Computed values

LAK on r²SCAN geometries predicts that a Zn atom (bonded to 4 O at 1.92 to 2.03 Å) in amorphous In-Ga-Zn oxide (In:Ga:Zn = 1:3:6) (defect-free, quenched sample 4) (remark: such values missed their lab check; a learned potential made the glass) has a ⁶⁷Zn quadrupole coupling C_Q (eQV_zz/h) of 16.1 MHz.

ωB97M-V/SMD//B3LYP-D4 with no outer waters predicts that the [Ni(C2H7NO)(H2O)4]²⁺ complex in water (octahedral, triplet, ligand bound by 1 alcohol OH and 1 amine N, protonated at coordinated alcohol O; ligand, in any protonation state: ethanolamine) has a HOMO level of -10.187 eV, an orbital energy of the possibly diffuse LUMO of 0.456 eV, a solvation energy from a continuum solvent model of -862.9 kJ mol⁻¹ and a dipole moment about the center of mass of 2.81 D.

r²SCAN+rVV10 predicts that Mo(CO)6 adsorbed on a full inhibitor layer of butanethiol (bound by BuSH → C4H9S* + ½ H2; 5.9 per nm²) on clean Mo(110) (slab cell with a surface area of 1.54 nm²) (remark: not checked against measurements) has an adsorption energy of the intact molecule, negative when bound of -0.40 eV.

ωB97M(2)//PBE0-D3(BJ) gives the gas-phase reaction InEt2(hmds) + H2O → InEt(hmds)(OH) + C2H6 (hmds: bis(trimethylsilyl)amido) (remark: not checked against measurements; the barrier from the reactants' complex may be much higher) an enthalpy of activation, ΔH‡, at T = 298 K for a single step, with separated reactants as the zero of enthalpy of 54.4 kJ mol⁻¹.

DFT (r2SCAN) gives the 17 O atoms (those within 4 Å of the defect) at an O vacancy holding one H (charge -1; as H on metal; the missing O was bonded to 2 In and 1 Ga; nearest metals In at 2.0 Å, In at 2.0 Å, In at 3.4 Å, In at 3.4 Å and In at 3.5 Å) in amorphous indium gallium oxide with an atomic In:Ga ratio of 3:1 (remark: not checked against measurements; a learned potential made the glass; metals trap two of the electrons, and in HSE06 such forms are almost never as stable as charge +1; without the cell's charged background, about 0.2 eV higher per unit of positive charge) an initial-state ⟨EB(defect) − EB(no defect)⟩ for the O 1s level of the same atoms of -0.22 eV.

harmonic transition-state theory on rev-vdW-DF2 gives the reaction SiIOH* → SiOH* + I* on Ru/Si-terminated CsCl-type RuSi(110) (remark: this method missed its lab check on barriers) a log10 k_fwd (s⁻¹) at 200 °C of 11.6, a log10 k_fwd (s⁻¹) at 300 °C of 11.7, a log10 k_fwd (s⁻¹) at 400 °C of 11.8 and a log₁₀(k_−1/s⁻¹), reverse step, per site with θ = 1 for each reacting adsorbate, T = 300 °C of 7.8.

PBE0-D3(BJ)//ωB97X-D3(BJ) predicts that the gas-phase dissociative ionization e⁻ + CoFCl2 → CoFCl + Cl⁺ + 2 e⁻ (remark: not checked against measurements) has a thermochemical threshold at 0 K of 15.04 eV.

B2GP-PLYP-D3(BJ)//ωB97X-D3(BJ) predicts that the gas-phase electron-impact dissociative ionization IrO2Br2 + e⁻ → O⁺ + IrOBr2 + 2e⁻ (remark: not checked against measurements; spin-contaminated) has a thermochemical threshold at 0 K of 16.82 eV.

r²SCAN+rVV10//rev-vdW-DF2 predicts that Ir(CH2CCH2)(CO)3 dissociation into Ir(CO)3 and CH2CCH2 on the Si-terminated (011) surface of IrSi (lattice axes b < a < c) (remark: the same calculation in rev-vdW-DF2 missed its lab check) has an energy barrier for the surface reaction from the adsorbed initial state of 0.73 eV.

r²SCAN+rVV10 predicts that ferroelectric orthorhombic (Pca2_1) ZrO2 with 3.12% uncompensated oxygen vacancies (per O site) (Zr32O62 supercell, 0% biaxial strain in the (001) film plane, monodomain, long axis in direction 1 and fluorite-referenced polarization in direction 3) (remark: not checked against measurements) has an elastic stiffness coefficient c44 (Voigt notation) of 87 GPa, an elastic stiffness coefficient c55 (Voigt notation) of 90 GPa and an elastic stiffness coefficient c66 (Voigt notation) of 127 GPa.

r²SCAN+rVV10 predicts that a free-standing (110) film of 12 cation layers cut from tetragonal (P42/nmc) HfO2 (indexed on a 3.6 × 3.6 × 5.2 Å cell, bare) (remark: not checked against measurements) has an energy of the parent bulk crystal relative to the bulk monoclinic (P21/c) phase of 127.8 meV per cation.

DFT (r2SCAN) predicts that an ordered alloy with C substituting for 1 of 8 N atoms in aluminum nitride [P6_3mc] (wurtzite structure, neutral Al8N7C cell of symmetry Cm, in shear on (10-10) along [-12-10], other stresses relaxed) (remark: the cell distorts with no load, and only one orientation of that was followed) has a relative volume change at 1.4% shear strain of 0.0 %, a relative volume change at 3.5% shear strain of 0.0 %, a relative volume change at 7% shear strain of -0.2 %, a relative volume change at 10.5% shear strain of -0.4 %, a relative volume change at 14% shear strain of -0.8 % and a relative volume change at 17.5% shear strain of -1.4 %.

LAK on r²SCAN geometries gives an O atom (bonded to 2 In and 2 Zn; 3.34 Å from the defect) at an O vacancy holding one H (charge +1; as H on metal; the missing O was bonded to 3 Ga and 1 Zn; nearest metals Ga at 2.1 Å, Zn at 2.2 Å, Ga at 2.4 Å, Ga at 2.5 Å and Ga at 3.1 Å) in a-InGaZnO4 at a low density of 5.53 g/cm³ (remark: such values missed their lab check; a learned potential made the glass; the structure isn't a minimum in HSE06) a ¹⁷O quadrupole coupling C_Q (eQV_zz/h) of 2.29 MHz.

PBE0-D3(BJ) predicts that gaseous WOF4(thf) (thf: tetrahydrofuran) has a molecular dipole moment of 5.96 D, a highest occupied molecular orbital (HOMO) energy of -8.72 eV, a calculated HOMO-LUMO energy gap of 5.76 eV, a zero-point energy (ZPE) of 347.5 kJ mol⁻¹, a standard molar entropy S°_m(298 K) of 472 J/(mol K) and a strongest infrared absorption peak, harmonic wavenumber of 668 1/cm.

hybrid DFT (HSE06) gives C on O's site next to N on O's site in α-Al2O3 [R-3c] (charge +2, spin 1/2, about C1 symmetry, nucleus: C with 1 N at 1.41 Å, 1 O at 1.49 Å and 3 Al at 2.14 to 2.26 Å, part of the defect and with the most spin) a principal ¹³C hyperfine coupling constant of smallest magnitude of 27.1 MHz, an A(¹³C) principal value (second largest in magnitude) of 30.5 MHz, a largest-magnitude principal component of the carbon-13 HFC tensor of 211 MHz and a core polarisation term of the ¹³C isotropic HFCC of -68.3 MHz.

HSE06 on r²SCAN geometries gives a Ga atom (bonded to 4 O; 3.15 Å from the defect) at an O vacancy (charge 0; the missing O was bonded to 1 In and 3 Ga; nearest metals In at 1.8 Å, Ga at 1.9 Å, Ga at 2.3 Å, Ga at 2.3 Å and Ga at 3.2 Å) in amorphous In-Ga oxide (In:Ga = 1:2) (remark: such values missed their lab check; a learned potential made the glass) a ⁷¹Ga NMR quadrupolar coupling parameter C_Q of 13.5 MHz.